Calculated properties

[r2SCAN on HSE06 geometries] quartz (SiO₂) in No. 154, C_Si, charge +1, spin 1/2, about C1 symmetry, nucleus: O with 2 Si at 1.60 to 1.62 Å, 2.58 Å from the atom with the most spin (remark: in a test radical the isotropic part was over 25% off the all-electron value): ¹⁷O hyperfine coupling (Axx + Ayy + Azz)/3 = -5.08 MHz, anisotropic ¹⁷O hyperfine coupling constant b (A∥ = a + 2b) = -12.0 MHz
[r2SCAN] Cu adatom on Al-terminated D513 Cu2Al3(0001), top atoms shifted to the lowest form found in the cut's own cell (remark: not checked against measurements; this form of the face wouldn't be stable in equilibrium): Vineyard effective frequency = 13 THz, imaginary-mode frequency magnitude νi at the TS = 2.0 THz
[RPBE//rev-vdW-DF2] CNH_ads → NH_ads + C_ads on TiSi₂(021) (C49 phase, Si surface termination, Miller indices for a < c < b) (remark: not checked against measurements): energy of reaction with all species adsorbed separately = -1.21 eV
[ωB97M(2) with measured sublimation enthalpies] the reaction Mo(PhMe)2(g) + 6 CH3CH(CH3)OH(g) → Mo(s) + 6 CH3C(CH3)O(g) + 14/3 CH3CHCH2(g) (remark: the same calculation in ωB97M-V missed its lab check): reaction enthalpy at 298 K = 2.36 eV
[HSE06 on r2SCAN geometries] a-InGaZnO (In:Ga:Zn = 2:1:2), O atom (bonded to 1 In, 1 Ga and 2 Zn; 2.44 Å from the defect) at interstitial H (charge -1; as H on metal; nearest metals Ga at 1.7 Å, Ga at 1.8 Å, In at 2.7 Å, Zn at 3.0 Å and Ga at 3.3 Å) (remark: such values missed their lab check; a learned potential made the glass; usually not the lowest form at this charge): ¹⁷O quadrupolar coupling constant C_Q = -2.59 MHz
[r2SCAN+rVV10] free-standing (001) slab of monoclinic (P21/c) ZrO₂ with 6 cation layers, with 3 H2O taken up on each face per 27 Å² cell (remark: not checked against measurements): surface stress along the 5.13 Å cell edge (tensile positive) = -0.99 N/m, surface stress ⊥ 5.13 Å cell edge (+ tensile, − compressive) = -2.05 N/m, surface shear stress magnitude along the 5.13 Å cell vector = 0.72 N/m
[LAK on r2SCAN geometries] β-Ga2O3 (C2/m) with Ti on 4.17% of the Ga sites (1.6×10²¹ cm⁻³), periodic array of neutral dopants, site beside 6 O, at the undoped r2SCAN lattice, site symmetry m, no spin-orbit coupling (remark: not checked against measurements; dopant states pin the Fermi level, so the carrier count is an estimate): ΔEV on doping (host-core aligned) = -0.019 eV, unfolded spectral weight of the valence band maximum = 99 %, percentage contribution of titanium to the valence band maximum (VBM) = 0.1 %, VB edge exchange splitting (minority spin minus majority spin) = -0.001 eV, doping-induced conduction band edge shift (aligned at the host cores) = 0.117 eV, retained spectral weight at the conduction band minimum (CBM) = 81 %
[r2SCAN] a-InGaZnO (In:Ga:Zn = 1:1:2), Zn atom (bonded to 4 O; 3.42 Å from the defect) at interstitial H (charge +1; as a hydroxyl; nearest metals Ga at 2.3 Å, Zn at 2.4 Å, Zn at 2.5 Å, Zn at 2.6 Å and In at 3.1 Å) (remark: not checked against measurements; a learned potential made the glass; without the cell's charged background, about 0.2 eV higher per unit of positive charge; with the core hole its sign may differ): ΔEB(Zn 1s, initial state) with respect to the pristine-film Zn average = 0.29 eV, change in the atom's initial-state Zn 1s binding energy on introducing the defect = 0.11 eV
[PBEsol ΔSCF on HSE06 geometries] Hf₀.₅Zr₀.₅O₂/SiO₂ on a (001)-oriented silicon substrate, O atom (bonded to 2 Si at 1.62 to 1.64 Å with an angle of 142°; 2.6 Å into the amorphous SiO2 from the Si/SiO2 interface at the channel's lower face) in a stack (remark: atoms' shifts narrowly missed their lab check; one small model of the interface): shift in oxygen 1s binding energy from the average for atoms inside the amorphous SiO₂ layer atop the channel = -0.30 eV, oxygen 1s chemical shift excluding final-state screening, referred to the average photoemission line inside the amorphous SiO₂ on the upper surface of the channel = -0.23 eV, core-hole screening component of the oxygen 1s XPS shift from the mean peak position inside the amorphous SiO₂ covering the channel's top face = -0.07 eV
[r2SCAN with semicore states] amorphous InGaZnO₄ with a low mass density of 5.24 g cm⁻³, Zn atom (bonded to 4 O at 1.90 to 2.23 Å), defect-free, quenched sample 4 (remark: such values missed their lab check; a learned potential made the glass): ⁶⁷Zn NMR quadrupolar coupling parameter C_Q = 36.5 MHz
[RPBE//rev-vdW-DF2] NH adlayer on Si-terminated TaSi₂(10-12), 1.53 nm² cell (remark: not checked against measurements; the surface itself rearranges; lies above a mixture of thinner and denser layers in rev-vdW-DF2): E_f per adsorbate at 7.9 nm⁻² (average, referenced to NH₃(g) and H₂(g)) = -0.15 eV
[r2SCAN on PBEsol geometries] Rh in No. 225, Rh-site Ir impurity at the 60° dislocation (b = 1/2⟨110⟩), Burgers vector 1/2⟨110⟩, line along ⟨110⟩, glide plane (111), one defect per 8.0 Å of line (remark: this method missed its lab check in other metals): defect–dislocation interaction energy, with attraction counted as positive = 0.02 eV